Simulation summary

Within DFT (r2SCAN), BeNaSb (space group #194) is found to have a ρ of 3.68 g/cc, a formation energy ΔE<sub>cp</sub> relative to the most competing phases of 3 meV/atom and a cohesion energy of 2.78 eV/atom. Experimentally, BeNaSb (P63/mmc) has a density of 3.71 g/cm³ (Ni2In type, directly measured density).
Within r2SCAN+rVV10, the Rh(111)–1L-PbI<sub>2</sub> interface is found to have a rigid work of separation of 0.686 J m⁻², an out-of-plane spacing between the 2D layer and the electrode of 2.76 Å, a contact work function of 5.30 eV and a change in vacuum level upon adsorption of the 2D material of -1.01 eV.